Simulation summary

Compound; Space group; Case; Functional; Remark; Result; expt.
calcite-type zinc carbonate; -; 10 GPa; optB88-vdW; -; calculated band gap 3.89 eV; -
HfMoPb2S4; P-6m2; -; optB88-vdW; -; DOS within ~0.2 eV of EF 0.597 states/eV per atom; -
SrCaTi2O6; Cmcm; +2% isotropic strain within the (001) plane; CHGNet 0.3.0+D3(BJ) (machine-learned potential); -; "E_strain 7.775 meV per atom; mean in-plane normal stress in the tension-positive convention 5.352 GPa"; -
Mg4HfN4; P-43m; -; revPBE; -; average electron effective mass 0.38 m_0; -
BaCaFe2O6; P4/mmm; -; SevenNet-l3i5 (machine-learned potential); -; K0 118 GPa; -
MgZn5O6; P31m; -1% biaxial strain in the (10-10) plane; DFT-PBEsol; -; calculated lowest direct bandgap 1.094 eV; -
hcp strontium; P63/mmc; -; DFT-PBEsol; -; "DOS within ~0.2 eV of EF 1.530 states/eV per atom; G_VRH 6.75 GPa; VRH-averaged elastic modulus E 17.11 GPa; structural energy difference ΔE relative to the fcc phase 11.68 meV per atom; ν (Hill average) 0.268; longitudinal sound velocity vl (polycrystalline) 2.765 km/s"; "Sr (Fm-3m): shear modulus = 6.08 GPa, Poisson's ratio = 0.284, longitudinal speed of sound = 2780 m/s (293 K); Sr (α (A1), Fm-3m): Young's modulus = 15.7 GPa (298 K)"
Al7GaN4P4; Pm; -; DFT-PBEsol; -; average volume per atom 14.9 Å³ per atom; -
Pt3Zn3Sn2; Pmm2; -2.4% uniaxial strain parallel to [100]; DFT-PBEsol; -; "DOS within ~0.2 eV of EF 0.316 states/eV per atom; E_strain 1.781 meV per atom; longitudinal stress in uniaxial tension (+) or compression (−) -1.613 GPa"; -
magnesium orthosilicate (Mg2SiO4); Fd-3m; biaxially strained by -3% in the (001) plane, cell otherwise fixed; PET-OMat-S (machine-learned potential); -; "E_strain 24.29 meV per atom; mean in-plane normal stress in the tension-positive convention -14.54 GPa"; -
Y3Si6N11; P4bm; -2.25% biaxial strain in the (110) plane; DFT-PBEsol; -; average volume per atom 11.4 Å³ per atom; -
orthorhombic lanthanum dititanate; Cmc21; biaxially strained by -1.5% in the (010) plane, cell otherwise fixed; DFT-PBEsol; -; "avg. NN distance rNN 1.958 angstrom; shortest La–neighbor distance in the first coordination shell 2.379 angstrom; maximum distance from La to its first-shell neighbors 2.993 angstrom"; -
FePI; Pmn21; -; PBEsol+U; without LO-TO splitting; maximum zone-center phonon frequency (no LO-TO splitting) 374 cm⁻¹; -
beryllium (Be); P42/mnm; -; DFT-r2SCAN; -; DOS within ~0.2 eV of EF 0.074 states/eV per atom; -
LaPdInO4; I4mm; at 16 GPa; MACE-MPA-0 (machine-learned potential); -; average volume per atom 12.5 Å³ per atom; -
TiMoN; P3m1; -; TPSS; -; calculated band gap 0.00 eV; -